DFT results

VSeO₄ in No. 14; PBE+U; ΔEf -1.83 eV per atom
BiGaTe₂H₂ in No. 25; GGA-PBEsol; ΔEf 0.16 eV per atom